1. Mg2TaN3 in C2/c: DFT (PBEsol) conduction-band effective mass 0.58 m_e
2. LaAuMgSb2 in P3m1: HSE06 hybrid DFT calculated minimum direct band gap 0.650 eV, modulus of rigidity (Hill average) 22.73 GPa, VRH-averaged elastic modulus E 59.65 GPa, single-crystal elastic constant C11 115.2 GPa, single-crystal elastic constant C12 38.46 GPa, single-crystal elastic constant C13 29.66 GPa